DFT results

* Rb2CdSiTe2Se2 in Fmm2, #42: r2SCANh (remark: without LO-TO splitting) top zone-centre optical mode 400 cm⁻¹
* TiVC2 in R-3m, #166: DFT-PBEsol elastic shear modulus 218 GPa, Young's modulus 526 GPa
* BeSi4O9 in Cccm, #66: hybrid DFT (HSE06) formation enthalpy -2.81 eV per atom
* CsAu3In6 in R-3m, #166: DFT (r2SCAN) bulk modulus B0 39 GPa
* BaBe8As2P4(001) surface in I-4m2, #119: r2SCAN+rVV10 workfunction 2.02 eV
* MgSc2O4 in I-42d, no spin: r2SCAN+U formation enthalpy -3.55 eV per atom
* ReB in P-6m2: DFT (r2SCAN) density ρ 15.47 g/cm³, ΔE vs. competing phases 47 meV atom⁻¹, cohesive energy Ec 7.18 eV per atom, density of states at the Fermi energy 0.26 per eV per atom
* Mg4BeS5 in I-4, #82, temperature: 300: Boltzmann equation in PET-MAD, on a structure that the potential relaxed and DFT didn't mean lattice thermal conductivity κL at room temperature (BTE, machine learning potential) 24.11 W/m-K, κL along the highest-κL direction (BTE, MLIP, 300 K) 24.57 W/m-K, Boltzmann-transport lattice thermal conductivity κl along the poorest-conducting direction at room temperature from a machine-learned force field 23.19 W/m-K, highest-to-lowest directional ratio of lattice thermal conductivity κl at room temperature obtained by solving the BTE with a machine learning potential (MLP) 1.06, Tr(κL)/3 of the isotope-pure crystal at room temperature from the phonon Boltzmann equation with an ML interatomic potential 25.03 W/m-K, average phonon linewidth-to-frequency ratio at room temperature from the Boltzmann transport equation with a machine-learned interatomic potential 0.54 %
* InGaAl2Sb4 in P-42m, #111: DFT (r2SCAN) r2SCAN electronic dielectric constant 12.25
* Li5Ag3Ti4O12 in C2/m, #12: hybrid DFT (HSE06) formation enthalpy -2.34 eV per atom
* Al6O3(PO4)4 in C2, #5: hybrid DFT (HSE06) Raman scattering efficiency of the strongest peak above 50 cm⁻¹ (HSE06) 8.2 10⁻⁹ per cm and steradian, HSE06 differential Raman cross section per unit volume summed over all non-LO lines above 50 cm⁻¹ 66.7 10⁻⁹ per cm and steradian, area of the most intense Raman band as a percentage of the total spectral area (HSE06) 12 %, maximum phonon frequency ω_max at Γ (HSE06, no NAC) 1261 cm⁻¹
* Zr3NbPd2N in Fd-3m, #227: DFT-PBEsol calculated bandgap energy 0.00 eV